{"formula": "LiTi16Fe15", "sg": "Fm-3m", "xc": "r2SCAN meta-GGA", "modulus of rigidity (G) [GPa]": 110, "modulus of elasticity [GPa]": 277}
{"formula": "tetragonal SrNi4Sn2", "sg": "I4/mcm", "xc": "DFT (PBEsol)", "calculated density [g/cc]": 7.99, "formation energy with respect to competing phases [meV atom⁻¹]": -12, "N(E_F) [per eV per atom]": 0.67}
{"formula": "tetragonal SrCa26(O2)27", "sg": "I4/mmm", "xc": "HSE06 hybrid DFT", "calculated band-gap energy [eV]": 5.01}
{"formula": "Cs2MnTe2", "sg": "Ibam", "xc": "HSE06 hybrid DFT", "calculated band-gap energy [eV]": 3.16}